crystal	system	functional	result
gaseous YOBr	name: bromooxoyttrium	ωB97X-D3(BJ)	interatomic distance d(Y-O) 1.794 angstrom; interatomic distance d(Y-Br) 2.638 angstrom; bromine–yttrium–oxygen angle 122 °
gaseous Y(OH)3	-	PBE0-D3(BJ)	d_Y-O (central atom-ligand bond) 2.023 angstrom; partial charge on the central Y from IAO population analysis 1.48 e; Bader partial charge on the Y centre 2.29 e
the third transition state in the aqueous cleavage of the Y-O bond of Y(OH)2(H2O)-OY(OH)2(H2O) (a cluster model of Y2O3) by HF with H3O⁺	3 further explicit waters, etchant at 1 mol/L, its parts already together, a path on which the metal first binds the new group; at this point: Y-O breaks	B3LYP-D4/C-PCM	distance between the central Y and the leaving O 2.769 angstrom; unsigned wavenumber of the imaginary mode 105 cm^-1
second activated complex formed as H₃PO₄ splits the yttrium–oxygen bond of YCl₂(H₂O)-OY(OH)₂(H₂O) (a cluster mimicking Y₂O₃) in aqueous solution	3 further explicit waters, etchant at 1 mol/L, a path on which the metal first binds the new group; at this point: H transfer	B3LYP-D4/C-PCM	distance between the central Y and the leaving O 2.383 angstrom; unsigned wavenumber of the imaginary mode 660 cm^-1
the second transition state in the aqueous cleavage of the Y-O bond of YCl2(H2O)-OY(OH)2(H2O) (a cluster model of Y2O3) by H2O2 (keeping its O-O bond)	3 further explicit waters, etchant at 1 mol/L, a path on which the metal first binds the new group; at this point: H transfer	B3LYP-D4/C-PCM	distance between the central Y and the leaving O 2.278 angstrom; unsigned wavenumber of the imaginary mode 662 cm^-1
the first transition state in the aqueous cleavage of the Y-O bond of YCl2(H2O)-OY(OH)2(H2O) (a cluster model of Y2O3) by H2O2 (keeping its O-O bond)	3 further explicit waters, etchant at 1 mol/L, a path on which the metal first binds the new group; at this point: Y-O forms	B3LYP-D4/C-PCM	distance between the central Y and the leaving O 2.328 angstrom; unsigned wavenumber of the imaginary mode 78 cm^-1; Y···O distance for the bond being formed 3.284 angstrom; entering group–reaction centre–leaving group angle 76 °
transition state in the aqueous cleavage of the Y-O bond of Y(OH)2(H2O)-OSi(OH)3 (a cluster model of a silicate of Y) by OH⁻	3 further explicit waters, etchant at 1 mol/L, hydrolysis; at this point: Y-O breaks	B3LYP-D4/C-PCM	distance between the central Y and the leaving O 3.190 angstrom; unsigned wavenumber of the imaginary mode 85 cm^-1
first intermediate of Y–O bond scission in YCl₂(H₂O)-OY(OH)₂(H₂O) (Y₂O₃ cluster model) by HCl in water	3 further explicit waters, etchant at 1 mol/L, its parts already together, a path on which the metal first binds the new group; at this point: with the bond whole and a new group other than water on the metal	B3LYP-D4/C-PCM	distance between the central Y and the leaving O 2.280 angstrom
the third transition state in the aqueous cleavage of the Y-O bond of Y(OH)2(H2O)-OY(OH)2(H2O) (a cluster model of Y2O3) by HF2⁻	3 further explicit waters, etchant at 1 mol/L, a path on which the metal first binds the new group; at this point: Y-O breaks	B3LYP-D4/C-PCM	distance between the central Y and the leaving O 3.186 angstrom; unsigned wavenumber of the imaginary mode 100 cm^-1
the second transition state in the aqueous cleavage of the Y-O bond of Y(OH)F(H2O)-OY(OH)2(H2O) (a cluster model of Y2O3) by H2O2 (keeping its O-O bond)	3 further explicit waters, etchant at 1 mol/L, a path on which the metal first binds the new group; at this point: Y-O breaks	B3LYP-D4/C-PCM	distance between the central Y and the leaving O 3.257 angstrom; unsigned wavenumber of the imaginary mode 98 cm^-1
the intermediate in the aqueous cleavage of the Y-O bond of Y(OH)F(H2O)-OY(OH)2(H2O) (a cluster model of Y2O3) by H2O2 (keeping its O-O bond)	3 further explicit waters, etchant at 1 mol/L, a path on which the metal first binds the new group; at this point: with the bond whole and a new group other than water on the metal	B3LYP-D4/C-PCM	distance between the central Y and the leaving O 2.309 angstrom
gaseous Y(OEt)3	-	PBE0-D3(BJ)	d_Y-O (central atom-ligand bond) 2.026 angstrom; partial charge on the central Y from IAO population analysis 1.43 e; Bader partial charge on the Y centre 2.24 e
first intermediate in the aqueous cleavage of the Y-O bond of YF2(H2O)-OY(OH)2(H2O) (a cluster model of Y2O3) by F⁻	3 further explicit waters, etchant at 1 mol/L, a path on which the metal first binds the new group; at this point: with the bond whole and a new group other than water on the metal	B3LYP-D4/C-PCM	distance between the central Y and the leaving O 2.314 angstrom
third intermediate in the aqueous cleavage of the Y-O bond of YCl2(H2O)-OY(OH)2(H2O) (a cluster model of Y2O3) by H2O2 (keeping its O-O bond)	3 further explicit waters, etchant at 1 mol/L, a path on which the metal first binds the new group; at this point: with the bond whole and a new group other than water on the metal	B3LYP-D4/C-PCM	distance between the central Y and the leaving O 2.496 angstrom
first transition state for cleavage of the Y–O bond in the Y₂O₃ cluster model YCl₂(H₂O)-OY(OH)₂(H₂O) by HF₂⁻ in aqueous solution	3 further explicit waters, etchant at 1 mol/L, a path on which the metal first binds the new group; at this point: Y-F forms	B3LYP-D4/C-PCM	distance between the central Y and the leaving O 2.251 angstrom; unsigned wavenumber of the imaginary mode 119 cm^-1; Y···F distance for the bond being formed 3.014 angstrom; entering group–reaction centre–leaving group angle 72 °